Calculated properties

Task: estimate the PBEsol result for Au2AgIn3Sn6 (space group No. 8).
Answer: formation energy from the elements -0.07 eV per atom

Q: What does PBEsol give for a sheet of In3AlGa2Se6 (+1.2% biaxial strain in its plane)?
A: The effective mass of electrons is 0.17 m₀.